Within r2SCAN meta-GGA, orthorhombic LiPr4AgO8 (Cmmm) is found to have a density of 6.69 g/cm³ and an energy above competing phases of -17 meV/atom. orthorhombic K2Ir3Ge2As (Cmcm) was studied in r2SCAN meta-GGA, where its formation energy equals -0.41 eV per atom. the tetragonal Li7BiS2 (101) surface (I4_1md) (differently terminated) was studied in r2SCAN+rVV10 (remark: may be polar), where its surface energy equals 0.59 J/m². WMo14 (I4/m) was studied in r2SCAN meta-GGA, where its magnetic moment equals 0.00 μB per atom. monoclinic Sc2Ti4N5 (C2/m) was studied in r2SCAN meta-GGA, where its bulk modulus equals 218 GPa. Mo6CuZn3N2 (R32) was studied in r2SCAN meta-GGA, where its formation energy equals -0.20 eV per atom. monoclinic Ti3WC4 (C2/m) was studied in r2SCAN meta-GGA, where its formation energy equals -0.79 eV per atom. tetragonal Ti6C2O (P4_2/mnm) was studied in r2SCAN meta-GGA, where its calculated band gap equals 0.00 eV. Within r2SCAN meta-GGA, tetragonal La2Ni3PdSb4 (P4/nmm) is found to have a formation energy of -0.81 eV per atom. Within r2SCAN meta-GGA, the B2 LuIr (211) surface is found to have a work function of 3.47 eV. Within r2SCAN meta-GGA, the (001) surface plane of orthorhombic K2ZnH4 (potassium tetrahydridozincate) (Pnma) is found to have a surface energy of 0.23 J/m². Within HSE06, as a correction to r2SCAN+rVV10, the (001) surface of Li4HgCdSn2S8 (P1) is found to have an ionisation energy by HSE06 at the most stable face of 7.14 eV and an electron affinity by HSE06 of 4.20 eV. Within r2SCAN+rVV10, Sc2SbTe (P63/mmc) is found to have a magnetic moment of 0.00 μB per atom. WMn3Si4 (R3) was studied in r2SCAN meta-GGA, where its calculated band gap equals 0.00 eV. monoclinic Rb3GdMgHfO6 (C2) was studied in r2SCAN meta-GGA, where its density equals 6.31 g/cm³, its energy above competing phases equals 81 meV/atom and its cohesive energy equals 5.33 eV/atom. Within HSE06 hybrid DFT, Mg3Ga2SnO8 (P2/m) is found to have a calculated band gap of 4.01 eV. rhombohedral K7NaSn8O12 (R3) was studied in HSE06 hybrid DFT, where its calculated band gap equals 1.89 eV. Within r2SCAN+rVV10, rhombohedral LuAg3Sb2S6 (R3) is found to have a magnetic moment of 0.00 μB per atom. Within r2SCAN meta-GGA, trigonal Sc2In2Ta2N3 (P-3m1) is found to have a formation energy of -1.25 eV per atom. Within r2SCAN meta-GGA, the orthorhombic LaNb2O6 (111) surface (Pmma) (remark: perhaps lowered by a distortion) is found to have a surface energy of 0.98 J/m². the monoclinic Pb3Pt2Sn3O16 (010) surface (P2) was studied in r2SCAN meta-GGA (remark: may be polar), where its surface energy equals 1.14 J/m². Within HSE06 hybrid DFT, hexagonal RbCuSe (P6_3/mmc) is found to have a formation energy of -0.81 eV per atom. Within HSE06 with spin-orbit coupling where it matters, monoclinic Zn4Be6Ge3Si7N20 (P2_1) is found to have an electron effective mass of 0.62 electron masses. Within r2SCAN, against HSE06's band edges, O vacancy in Hf3SnO8 (P2) is found to have a O vacancy's donor level below the conduction-band bottom of 2.74 eV and a defect's deepest level, from the nearer band edge of 2.74 eV. Within HSE06 hybrid DFT, W2TeS3 (P63/mmc) is found to have a calculated band gap of 1.44 eV. Within r2SCAN meta-GGA, the (0001) surface plane of hexagonal SiN (silicon mononitride) (P6_3/mmc) is found to have an ionization energy of 6.13 eV. Within DFT (PBEsol), the orthorhombic ScTi5N4 (010) surface (Fddd) is found to have a surface energy of 2.46 J/m². triclinic Li2SrMo6Se6S2 (P1) was studied in r2SCAN+rVV10, where its shear modulus equals 34 GPa and its Young's modulus equals 87 GPa. monoclinic Mg4SnTaN6 (C2) was studied in r2SCAN meta-GGA, where its shear modulus equals 108 GPa and its Young's modulus equals 270 GPa. A hydrogen interstitial in hexagonal lithium cadmium borate was studied in the study of a defect in DD-RSH-CAM (with r2SCAN's lattice and size correction), where its interstitial hydrogen's donor level below the conduction-band bottom, by DD-RSH-CAM equals 1.02 eV, its defect's acceptor level by DD-RSH-CAM, above the valence-band top equals 4.90 eV, its defect's deepest level by DD-RSH-CAM, from the nearer band edge equals 1.02 eV and its formation energy of interstitial H⁺ at the valence-band top, from H2 gas, by DD-RSH-CAM equals -2.93 eV. orthorhombic RaSiTeSe2 (Pnma) was studied in r2SCAN meta-GGA, where its density equals 5.73 g/cm³ and its cohesive energy equals 3.82 eV/atom. Mg6FeRh3B20 (Pm) was studied in r2SCAN meta-GGA, where its magnetic moment equals 0.11 μB per atom.